formula  symmetry  case  method  remark  formation enthalpy [eV]
TaPtTe5  Cmcm  neutral Te_Pt, 42-site supercell, all Δμ = 0 relative to the elemental phases  r2SCAN+D3(BJ)  doubtful  2.36